Computed values

formula & system & theory & remark & isotropic ¹⁷⁷Hf hyperfine coupling a [MHz] & axial ¹⁷⁷Hf hyperfine coupling b (A∥ = a + 2b) [MHz] \\
\hline
monoclinic HfO$_2$ & Ta at an interstitial site, charge -2, spin 1/2, about C1 symmetry, nucleus: Hf with 7 O at 2.03 to 2.28 Å, 4.32 Å from the atom with the most spin & HSE06 & hardly checked against measurements for such a metal; this charge is never the stable one; the orbital term is left out, and may be large; the isotropic part lacks core polarization & 14.2 & 0.44 \\